Calculated properties

crystal, symmetry, case, method, remark, net spin moment of the cell [μB], largest spin moment on one atom [μB]
TiSn2S3Se3, No. 156, "Bi dopant on a Sn site (Bi_Sn) (site 2 of 2), substituted fraction x = 1/8", r2SCAN+D3(BJ), "doubtful: the moment doesn't fit the electron count, so bands are partly filled on this k-mesh", 0.556, 0.056
InGaS2, No. 187, "neutral vacancy on the Ga sublattice (V_Ga), 32-atom supercell", PBE+D3(BJ), "doubtful: the moment doesn't fit the electron count, so bands are partly filled on this k-mesh", 0.786, 0.058
Hf3ZrS8, No. 164, "neutral vacancy on the S sublattice (V_S) (site 2 of 4), 36-atom supercell", PBE, "doubtful: the moment doesn't fit the electron count, so bands are partly filled on this k-mesh", 1.504, 0.484
defect chalcopyrite MnGa2S4, -, "Zn dopant on a Ga site (Zn_Ga) (site 2 of 2), with 25% zinc", PBEsol+U, -, 9, 4.110
SrCa2F6, No. 139, "In dopant on a Ca site (In_Ca), with 25% indium", PBEsol+D3, doubtful, 0.371, 0.127
ilmenite-type MnGeO3, No. 148, "Sb dopant on a Ge site (Sb_Ge), substituted fraction x = 1/8", vdW-DF-cx+U, -, 0.927, 4.642
MgZn3S2Se2, No. 156, "Cu dopant on a Zn site (Cu_Zn) (next to 4 Se), substituted fraction x = 1/12", WC, "doubtful: the moment doesn't fit the electron count, so bands are partly filled on this k-mesh", 0.554, 0.177
HfZr2TiO8, I-4, "Sb substituting for Ti, 1 in 4", LAK, -, 1, 0.253
SiO2, Ima2, "N substituting for O (site 3 of 3), 4.17% N", r2SCAN+D4, -, 1, 0.575
zircon-type YVO4, -, "neutral vacancy on the vanadium sublattice (v_V), 36-atom supercell", PBEsol, -, 1, 0.291
Bi3Te2Se, P3m1, "neutral Bi vacancy (site 3 of 6), 36-atom cell", PBEsol+D3, doubtful, 0.484, 0.077
K6Cl5Br, No. 12, "S dopant on a Cl site (S_Cl) (site 1 of 3), with 10% sulfur", PBE, -, 1, 0.759
Ca3PbF8, No. 123, "Au dopant on a Pb site (Au_Pb), substituted fraction x = 1/4", PBE, -, 1, 0.594
HfZrTi2O8, No. 3, "Nb dopant on a Ti site (Nb_Ti) (site 2 of 2), substituted fraction x = 1/4", r2SCAN, -, 1, 0.420
Bi2InSbTe6, -, "Pb substituting for Bi (site 1 of 2) in a sheet, 1 in 4", r2SCAN, "doubtful: the moment doesn't fit the electron count, so bands are partly filled on this k-mesh", 0.778, 0.072
MoO3-II, P21/m, "V substituting for Mo, 1 in 8", r2SCAN, "doubtful: the moment doesn't fit the electron count, so bands are partly filled on this k-mesh", 0.552, 0.113
HfZr3O8, No. 121, "Y dopant on a Zr site (Y_Zr) (site 1 of 2), substituted fraction x = 1/12", PBEsol, "doubtful: the moment doesn't fit the electron count, so bands are partly filled on this k-mesh", 0.894, 0.048
GaSb, -, "neutral vacancy on the Ga sublattice (V_Ga), 32-atom supercell", PBE, "doubtful: the moment doesn't fit the electron count, so bands are partly filled on this k-mesh", 0.892, 0.046
monoclinic CsHSO4, -, "P dopant on an O site (P_O) (site 3 of 4), substituted fraction x = 1/16", PBE, -, 1, 0.294
GaAlO3, No. 8, "neutral vacancy on the Al sublattice (V_Al) (6-fold site), 30-atom supercell", WC, -, 3, 0.549
TiSnS3Se, No. 156, "neutral vacancy on the S sublattice (V_S) (site 2 of 3), 24-atom supercell", LDA, "doubtful: the moment doesn't fit the electron count, so bands are partly filled on this k-mesh", 1, 0.349
CdZnO2, No. 115, "neutral vacancy on the Zn sublattice (V_Zn), 32-atom supercell", PBE, "doubtful: the moment doesn't fit the electron count, so bands are partly filled on this k-mesh", 1.507, 0.168
KLi4NbO5, No. 2, "neutral Li-on-Nb antisite (Li_Nb), 44-atom supercell", r2SCAN+D3(BJ)-ATM, -, 4, 0.743
LiVF3, R3c, "Ti substituting for V, 25% Ti", PBEsol, -, 11, 2.708